Simulation summary

- a-InGaZnO4 at a low density of 4.75 g/cm³, In atom (bonded to 5 O; to 6 O without the defect; 3.00 Å from the defect) at interstitial H (charge -1; as a hydroxyl; nearest metals Ga at 2.4 Å, Zn at 2.5 Å, In at 2.5 Å, Zn at 3.0 Å and In at 3.0 Å): HSE06 on r²SCAN geometries (remark: such values missed their lab check, which had only other elements; a learned potential made the glass; it may ionize in a larger cell; metals trap two of the electrons, and in HSE06 such forms are almost never as stable as charge +1) ¹¹⁵In NMR quadrupolar coupling parameter C_Q -372 MHz